Computed values

Formula  Symmetry  System  Method  Result
InGa4P2As3  R3m  at 3 GPa  r2SCAN  calculated Eg^dir 1.251 eV
YSH  P63/mmc  +1% biaxial strain in the (11-20) plane  PBEsol  calculated Eg 1.9 eV